DFT results

hexagonal ErPtSi (P-62m) by GGA-PBE (remark: 4f moments left out) → net magnetic moment 0.00 μB per atom
Ti7S12 (P-1) by r2SCAN meta-GGA → formation energy -1.57 eV per atom
orthorhombic Li$_2$(OH)I (Pnma) by r2SCAN+rVV10 → density 2.82 g/cm³, energy above competing phases -3 meV/atom, cohesive energy 3.54 eV/atom
tetragonal BaVCoAs$_2$ (P4/nmm) by r2SCAN meta-GGA → net magnetic moment 0.00 μB per atom
orthorhombic RbSrBr$_3$ (Pnma) by r2SCAN meta-GGA → formation energy -2.26 eV per atom
rhombohedral K$_3$Na$_2$Se$_4$I (R-3m) by DD-r2SCANH with spin-orbit coupling → excess of the least direct gap over the band gap by DD-r2SCANH 0.00 eV
monoclinic Tl$_4$TeO$_5$ (P2$_1$) by HSE06 hybrid DFT → calculated least direct gap 2.74 eV
K2AgAuO4 (Immm) by r2SCAN meta-GGA → density 4.93 g/cm³, energy above competing phases 16 meV/atom, cohesive energy 3.25 eV/atom
KPb3Se4 (Pm-3m) by r2SCAN meta-GGA → calculated band gap 0.00 eV
cubic LiReMn$_2$H$_6$ (Fm-3m) by r2SCAN+rVV10 → formation energy -0.10 eV per atom
PrAg₄Zn (R3m) by GGA-PBEsol → formation energy -0.24 eV per atom
triclinic SrB$_6$O$_{10}$ (P1) by r2SCAN meta-GGA → shear modulus 127 GPa, Young's modulus 304 GPa
cubic V$_2$ReNi (Fm-3m) by r2SCAN meta-GGA → calculated band gap 0.00 eV
tetragonal CaBe$_2$N$_2$ (I4/mcm) by r2SCAN meta-GGA → shear modulus 70 GPa, Young's modulus 176 GPa
cubic TaVW$_2$ (Fm-3m) by r2SCAN meta-GGA → net magnetic moment 0.00 μB per atom
orthorhombic Li$_2$BeH$_4$ (Pnma) by r2SCAN meta-GGA → net magnetic moment 0.00 μB per atom
La2Pt3Zn (P63/mmc) by r2SCAN meta-GGA → net magnetic moment 0.00 μB per atom
monoclinic Er(OH)$_2$Cl (P2$_1$/m) by HSE06 hybrid DFT (remark: 4f levels left out) → calculated least direct gap 6.24 eV
monoclinic LiVF$_5$ (C2/c) by r2SCAN+U → volume 12.2 Å³ per atom
tetragonal VIr$_3$ (I4/mmm) by GGA-PBE → bulk modulus 319 GPa
orthorhombic Ni$_9$O$_{10}$ (Pmmm) by r2SCAN+U → density 6.40 g/cm³, states at Fermi level 0.443 per eV per atom
monoclinic H$_4$POCl (Cm) by r2SCAN+D4 → net magnetic moment 0.00 μB per atom
ScZrNb (I4mm) by GGA-PBEsol → formation energy 0.13 eV per atom
YFeN2 (Pnma) by r2SCAN meta-GGA → net magnetic moment 0.00 μB per atom
orthorhombic LiFe$_2$F$_5$ (Fddd) by r2SCAN+U → volume 13.6 Å³ per atom
monoclinic NaFeRhO$_4$ (Pc) by r2SCAN+U → volume 12.6 Å³ per atom
monoclinic K$_2$Pb$_2$TeSe$_2$ (C2/c) by GGA-PBEsol → formation energy -0.69 eV per atom
trigonal Hf$_2$NbCo$_3$ (P-3m1) by r2SCAN meta-GGA → net magnetic moment 0.67 μB per atom
cubic CsRbS (F-43m) by G0W0 with the Bethe-Salpeter equation (from r2SCAN) → energy of the lowest direct exciton by G0W0 and the Bethe-Salpeter equation 3.46 eV, calculated binding energy of the exciton that the optical gap counts 0.64 eV
rhombohedral Na$_2$Pd$_4$As$_2$Cl (R-3m) by r2SCAN meta-GGA → formation energy -0.73 eV per atom
orthorhombic CaMn$_2$N$_2$ (Imm2) by r2SCAN meta-GGA → net magnetic moment 0.00 μB per atom
rhombohedral ZnInGaS$_4$ (R3m) by DD-RSH-CAM with spin-orbit coupling → calculated excess of the least direct gap over the band gap by DD-RSH-CAM 0.00 eV